* EuOs4Sb12 [Im-3], 151Eu Mössbauer spectrum: r²SCAN+rVV10 Eu isomer shift δ (vs. EuF3) -12.0 mm/s, europium nuclear quadrupole coupling e²Qq 0.00 mm/s